NaLi2F3 (P21/m) / GGA-PBEsol (remark: doubtful) / m_h* (harmonic average over directions): 3.191 m0